formula, space group, case, method, remark, result
an O vacancy near the interface of Si2N2O on Si(001), -, "4.0 Å into the amorphous Si2N2O from interface 1, at a site bonded to 2 Si", DFT (r2SCAN), one site in one model; shallow levels aren't counted, single stable charge state over the full range of E_F in the Si gap 0.00 e
"dried amorphous SiO2 with strained, exposed Si sites and 1.4 free OH/nm²", -, "band of the bend of OH bonded to Si (one mode per cell) at the reacting site before the step O-H* + HfCl4 → O-HfCl3* + HCl, 1.5 nm² cell", r2SCAN+rVV10, "not checked against measurements; one small patch, and a learned potential made the glass", "infrared intensity I_⊥ (per cell, field perpendicular to the surface plane) 54 km/mol"
dissociation of adsorbed CH3N(CH2)CH2 into adsorbed CH2N(CH2)CH2 and H on Pt(111), -, -, harmonic transition-state theory on r2SCAN+rVV10//rev-vdW-DF2, the same calculation in rev-vdW-DF2 missed its lab check on barriers, "log10 k_f(200 °C) in s⁻¹ 7.3; log10 k_f(300 °C) in s⁻¹ 8.4; log10 k_f(400 °C) in s⁻¹ 9.2; log₁₀(k_−1/s⁻¹), reverse step, per site with θ = 1 for each reacting adsorbate, T = 300 °C 3.5"
Ag segregated to the Σ3 (111)[1-10] symmetric tilt GB in body-centred cubic W, -, "substituting for W, 5.75 solute atoms per nm²", PBEsol + Landauer transport, the same calculation in r2SCAN missed its lab check on pure metals' clean boundaries; may not be converged, solute-induced increase in specific grain boundary resistance 0.29 fΩ m²; areal resistance 1.70 fΩ m²; mean electron reflectance 61.3 %; ballistic Landauer conductance per unit area 0.3601 ×10¹⁵ S/m²
gaseous WO(OH)2, -, name: dihydroxooxotungsten, G0W0@ωB97X-D3(BJ)//ωB97X-D3(BJ), not checked against measurements, "binding energy of occupied level 7, counted from the highest, with levels of like energy grouped 28.2 eV; binding energy of occupied level 8, counted from the highest, with levels of like energy grouped 31.6 eV"
tantalum nitride, "P-6m2, no. 187", P trapped at a vacancy of Ta, PBEsol on rescaled r2SCAN geometries, "not checked against measurements; the small cell strains the interstitial, raising its energy", log₁₀(N_vac/N_host) for a trapped P fraction of 0.5 at T = 100 °C -83.6; log₁₀(N_vac/N_host) for a trapped P fraction of 0.5 at T = 400 °C -46.7; log₁₀(N_vac/N_host) for a trapped P fraction of 0.5 at T = 800 °C -29.7
Si substituting for Sc at the coincidence interface of Al3Sc(111) with Si-terminated 3C-SiC(111), -, "most stable site, one solute atom per 1.16 nm², matched at 4:13 surface cells, rotated by 13.9°, SiC strained by 4.1% and 4.1%", DFT (r2SCAN), "an idealized interface, with no sites tried inside the SiC", closest Si-Si separation at the solute atom 2.35 Å; shortest Si-Al distance from the solute 2.69 Å; q_Bader of the Si solute -1.10 e; Hirshfeld-partitioned magnetic moment of solute Si 0.00 μB; volume of the Voronoi polyhedron around the Si solute 16.4 Å3
Co(Me-amd)2 adsorbed on Si-terminated CoSi2(111) precovered with 2.0 Me-amd per nm², -, "1.49 nm² cell, Me-amd: N,N'-dimethylacetamidinate", rev-vdW-DF2, "the layer rearranges into a higher form than its reference, and a lower one may exist", "shortest Co-Si distance (adsorbate Co, surface Si) 2.22 Å; nearest-neighbour distance from adsorbate Co to surface Co 2.54 Å; shortest N-Si distance (adsorbate N, surface Si) 1.89 Å; longest C-N bond length in the adsorbate 1.45 Å; C–C bond length in the adsorbate 1.51 Å; longest Co-N bond length in the adsorbate 2.01 Å"
pristine GaN(10-10), -, "ordered monolayer of the thiol C12H23F3S (R-SH → RS* + H*, R = 12,12,12-trifluorododecyl, H* on a surface anion), 3.04 molecules per nm², 1 per cell", optB88-vdW on rev-vdW-DF2 geometries, not checked against measurements, SAM formation energy per molecule vs the unfunctionalized surface and gas-phase precursor (negative if exothermic) -4.19 eV
gaseous MoCpH, -, name: (cyclopentadienyl)hydridomolybdenum, G0W0@ωB97X-D3(BJ)//ωB97X-D3(BJ), not checked against measurements; a ground state's spin is unsure, "binding energy of occupied level 7, counted from the highest, with levels of like energy grouped 10.0 eV; binding energy of occupied level 8, counted from the highest, with levels of like energy grouped 10.2 eV; binding energy of occupied level 9, counted from the highest, with levels of like energy grouped 13.5 eV; binding energy of occupied level 10, counted from the highest, with levels of like energy grouped 13.5 eV; binding energy of occupied level 11, counted from the highest, with levels of like energy grouped 14.3 eV; binding energy of occupied level 12, counted from the highest, with levels of like energy grouped 18.0 eV"
the gas-phase protolysis ReCl5 + HI → ReCl4I + HCl, -, -, transition-state theory with Eckart tunneling on ωB97M-V//ωB97X-D3(BJ) (ωB97X-V for some structures), this method missed its lab check on rates; strong spin-orbit coupling is left out, log10 of the high-pressure-limit rate constant (cm³ molecule⁻¹ s⁻¹) at 100 °C -17.0; log10 of the high-pressure-limit rate constant (cm³ molecule⁻¹ s⁻¹) at 200 °C -16.2; log10 of the high-pressure-limit rate constant (cm³ molecule⁻¹ s⁻¹) at 300 °C -15.6; log10 of the high-pressure-limit rate constant (cm³ molecule⁻¹ s⁻¹) at 400 °C -15.1
an O vacancy near the interface of ZrO2/SiO2 on Si(001), -, "1.8 Å into the amorphous ZrO2 from interface 3, the second interface of SiO2 with ZrO2, at a site bonded to 3 Zr", hybrid DFT (HSE06), one site in one model; one charge is only metastable; the glass itself may hold the carrier; this method missed its lab check, "unrelaxed charge transition level (0 → +1, initial-state geometry) with respect to the valence band top of Si 0.43 eV; lattice relaxation energy following the vertical 0 → +1 transition 0.87 eV; configuration coordinate displacement ΔQ for the +1/0 transition 3.8 amu^½ Å"
cubic indium oxide, -, "Zn replacing In paired with N replacing O, charge -1, spin 1/2, on the In site with 6 O at a mean 2.19 Å, about C1 symmetry, nucleus: O with 3 In at 2.13 to 2.22 Å and 1 Zn at 2.20 Å, 2.92 Å from the atom with the most spin", r2SCAN on HSE06 geometries, in a test radical the isotropic part was over 25% off the all-electron value, Fermi contact hyperfine coupling a_iso of ¹⁷O -8.11 MHz; anisotropic ¹⁷O hyperfine coupling constant b (A∥ = a + 2b) -4.65 MHz
amorphous 10:1:1 indium-gallium-zinc oxide, -, "O atom (bonded to 3 In; 2.82 Å from the defect) at an O vacancy (charge 0; the missing O was bonded to 4 In; nearest metals In at 1.5 Å, In at 1.9 Å, In at 2.4 Å, In at 2.6 Å and In at 3.7 Å)", DFT (r2SCAN), not checked against measurements; a learned potential made the glass; includes a lasting rearrangement of the glass; with the core hole its sign may differ, initial-state O 1s core-level binding energy shift relative to the O average in the defect-free film -0.47 eV; defect-induced initial-state shift in the O 1s binding energy of the same atom 0.20 eV
a shorted capacitor of tetragonal (P4mm) PbZr0.5Ti0.5O3 (001) between Au(001) electrodes, -, "17 cation planes thick, ending in PbO, ordered alloy, fcc Au strained to fit the film, abrupt single-domain model", TASK on r2SCAN+rVV10 geometries, the same calculation in HSE06 missed its lab check, Φ_n (P pointing away from the interface) 2.58 eV; electron Schottky barrier height with polarization pointing toward the interface 1.22 eV; hole Schottky barrier height with polarization pointing away from the interface 0.84 eV; hole injection barrier at the electrode to which the polarization points 2.21 eV
"hydroxylated hexagonal La2O3(0001), with 10.0 OH per nm²", -, "surface O atom (bonded to 5 La; 3.4 Å below the adsorbate-free surface's top heavy atom) beside the adsorbed product of the step O-H* + O-AlMe2* → (O)2AlMe* + CH4 (earlier: AlMe3 monomer binds at O-H and loses Me as CH4), coverage 0.83 per nm²", PBEsol ΔSCF on r2SCAN+rVV10 geometries, "its lab check passed, but had no case like this; one of several forms of this termination; the surface is metastable, as it has a lower form; the product may have lower forms; a little less sure, as it converged slowly", "O 1s core-level binding energy (CLBE, from the surface's pre-adsorption vacuum level, aligned to one measured peak) 531.89 eV"
reaction Ir(hfac)(CO)2(g) + 8 O3(g) + 5/2 H2(g) → Ir(s) + 5 CO2(g) + 2 CO(g) + 8 O2(g) + 6 HF(g), -, hfac: hexafluoroacetylacetonate, ωB97M(2) with measured sublimation enthalpies, the same calculation in ωB97M-V missed its lab check, enthalpy of reaction at 298 K -33.97 eV
gas-phase dissociative electron attachment e⁻ + NbF4(NEtMe) → NbF3(NEtMe)⁻ + F, -, -, PBE0-D3(BJ)//ωB97X-D3(BJ), not checked against measurements, thermodynamic threshold (T = 0 K) 4.56 eV
cubic diamond (carbon), -, "Li on a lattice site, charge +1, spin 1, about C3v symmetry, nucleus: C with 4 C at 1.53 to 1.55 Å, 2.33 Å from the atom with the most spin, mean of 6 alike", hybrid DFT (HSE06), may be spin-contaminated, ¹³C hyperfine A-tensor eigenvalue closest to zero 12.0 MHz; principal ¹³C hyperfine coupling constant of intermediate magnitude 12.2 MHz; largest-magnitude principal value of the ¹³C hyperfine tensor 21.2 MHz; core-polarization contribution to the ¹³C isotropic hyperfine coupling constant -2.92 MHz
interstitial O near the interface of amorphous HfO2 on amorphous InGa3Zn2O8, -, "0.2 Å into the amorphous InGa3Zn2O8 from interface 1, bonded to 1 Hf + 1 O + 1 Zn at charge 0, bonded to 1 Hf + 1 In + 1 Zn at charge -2", hybrid DFT (HSE06), one site in one model, "net spin moment, q = -1 1 μB; closest-neighbor bond length of the O atom, to Hf, charge state -1 2.198 Å; IAO-based partial atomic charge on O at total charge -1 -0.49 e; largest local magnetic moment by Hirshfeld analysis, on O, charge state -1 0.85 μB"
hydroxylated wurtzite ZnO(0001) surface with 5.6 OH per nm² in bridge sites, -, "N atom (bonded to 2 C, and to Zn of the surface) of intact adsorbed pyridine, coverage 0.92 per nm²", r2SCAN on r2SCAN+rVV10 geometries, the slab has an unscreened polarization field; a bond of the surface opens, ground-state Bader charge of N -1.33 e
a free-standing (-111) film of 6 cation layers cut from monoclinic (P21/c) HfO2, -, "with 2 H2O taken up on each face, doped with 2 Gd for Hf and 1 O vacancy per 44 Å² cell, dopants in the outermost cation layer", PBEsol on r2SCAN+rVV10 geometries, the same calculation in r2SCAN+rVV10 missed its lab check, "segregation energy (mid-film reference, negative values favorable) -0.931 eV per Gd"
"the aqueous conversion of [WF(OH)4(H2O)]⁻ (octahedral, triplet) to [WF(OH)4]⁻ (trigonal bipyramidal, triplet)", -, balanced by liquid water, LC-ωPBE-D3(BJ)/SMD//B3LYP-D4 with no outer waters, not checked against measurements, standard Gibbs energy change at 25 °C -2.6 kJ/mol
h-boron nitride, "P63/mmc, no. 194", "Si replacing B paired with O replacing N, at the measured lattice, charge -1, spin 1/2, about C1 symmetry", hybrid DFT (HSE06), this charge is never the stable one, net unpaired spin on all boron atoms combined 0.30 electrons; net unpaired spin on all nitrogen atoms combined 0.14 electrons; net unpaired spin on all oxygen atoms combined 0.08 electrons; net unpaired spin on all silicon atoms combined 0.49 electrons